DFT results

Within rev-vdW-DF2, the band of the Si-O stretch of OH bonded to Si (mixed with the motion of the slab's own bonds; the lower in wavenumber of 2 such; one mode per cell) on α-quartz SiO2(0001) with 9.7 geminal silanols per nm² (1.4 nm² surface cell) (remark: not checked against measurements; less sure, as it couples to atoms that were held) is found to have an infrared intensity per cell for polarization perpendicular to the surface of 410 km/mol. The band of the antisymmetric deformation of SiH3 bonded to Si (mixed with the scissor of SiH2 bonded to C and Si; 2 modes per cell) at the reacting site after the step Si2H6(g) → Si2H5* + H* (at the two atoms of one dimer (bare Si and bare C)) on bare silicon (001) surface with a 2×1 reconstruction (2.4 nm² surface cell) was studied in DFT (PBEsol) (remark: not checked against measurements; the product may have lower forms; rough, from few k-points), where its infrared band strength per cell, summed over the two in-plane axes equals 98 km/mol.